Computed values

With PBEsol on HSE06 geometries, we obtain for an O vacancy defect in hafnon (hafnium orthosilicate) (charge -1, spin 1/2, about Cs symmetry, nucleus: Hf with 7 O at 2.14 to 2.76 Å, with the most spin) (remark: hardly checked against measurements for such a metal; this charge is never the stable one; the orbital term is left out, and may be large; the isotropic part lacks core polarization) an isotropic hyperfine coupling constant of ¹⁷⁷Hf of -28.6 MHz and a ¹⁷⁷Hf anisotropic hyperfine parameter b (A∥ = a + 2b) of -9.07 MHz.
With r2SCAN on HSE06 geometries, we obtain for Si on Hf's site next to a vacancy of O in monoclinic HfO2 (P21/c) (charge +1, spin 1/2, on the O site with 3 Hf at a mean 2.08 Å, about C1 symmetry, nucleus: Hf with 6 O at 2.02 to 2.24 Å, with the most spin) (remark: hardly checked against measurements for such a metal; this charge is never the stable one; the orbital term is left out, and may be large; the isotropic part lacks core polarization) an isotropic hyperfine coupling constant of ¹⁷⁷Hf of 254 MHz and a ¹⁷⁷Hf anisotropic hyperfine parameter b (A∥ = a + 2b) of 14.4 MHz.
With DFT-HSE06, we obtain for substitutional Hf on the In site next to an In vacancy defect in indium gallium zinc oxide (InGaZnO₄) (P2/m, #10) (Ga and Zn ordered in rows, charge -1, spin 1/2, on the In site with 6 O at a mean 2.19 Å and the In site with 6 O at a mean 2.19 Å, about C1 symmetry, nucleus: Hf with 6 O at 1.96 to 2.25 Å, part of the defect, 5.24 Å from the atom with the most spin) (remark: the isotropic part lacks core polarization) an isotropic hyperfine coupling constant of ¹⁷⁷Hf of -0.09 MHz and a ¹⁷⁷Hf anisotropic hyperfine parameter b (A∥ = a + 2b) of 0.03 MHz.
Calculations on a vacancy of O next to a vacancy of Zr in HfZrO4 (Pc) (polar orthorhombic phase, Hf and Zr in alternate (001) planes, charge -1, spin 1/2, on the O site with 1 Hf and 2 Zr at a mean 2.11 Å, about C1 symmetry, nucleus: Hf with 7 O at 2.04 to 2.26 Å, 2.09 Å from the atom with the most spin) with DD-PBE0 on HSE06 geometries (remark: this charge is never the stable one; the isotropic part lacks core polarization) yield an isotropic hyperfine coupling constant of ¹⁷⁷Hf of -21.7 MHz and a ¹⁷⁷Hf anisotropic hyperfine parameter b (A∥ = a + 2b) of 0.52 MHz.